- amorphous InGaZnO4 (cooled at 3 K/ps), Zn atom (neighbours O at 1.82, 1.91 and 1.98 Å; nearest metal Ga at 2.78 Å; 2.32 Å from the defect) at an O vacancy (charge +2; the missing O was bonded to 1 In, 1 Ga and 1 Zn; nearest metals Ga at 2.2 Å, In at 2.3 Å, Zn at 2.3 Å, Zn at 2.7 Å and Zn at 3.2 Å): r²SCAN ΔSCF (remark: not checked against measurements; a learned potential made the glass; without the cell's charged background, about 0.2 eV higher per unit of positive charge) ΔBE(Zn 2p) relative to the Zn mean in the defect-free film 0.71 eV